Computed values

crystal, symmetry, case, method, remark, cell volume per atom [Å^3/atom]
MnInAl, "Fmmm, no. 69", -, PBEsol, -, 17.7
Y₃BiO₄Se₂, "Amm2, no. 38", "biaxial ε∥ = -0.5%, (010) plane", PET-MAD-S 1.6 (machine-learned potential), -, 17.7
IrSnO₄, "Cmmm, no. 65", "biaxial ε∥ = +3%, (100) plane", MACE-MPA-0 (machine-learned potential), -, 12.5
CoAgNi, "P3m1, no. 156", -2.25% uniaxial strain parallel to [0001], vdW-DF, doubtful, 14.0
LiInHf₂O₆, "Pmm2, no. 25", -, PBEsol, -, 14.0
chalcopyrite ZnSnP₂, -, "biaxial ε∥ = +2.4%, (100) plane", PBEsol, -, 22.8
Al₂AsSb, "R3m, no. 160", "biaxial ε∥ = -2%, (112̄0) plane", PBE, -, 26.0
ZnMnSe₂, "R3m, no. 160", -, PW91, -, 24.7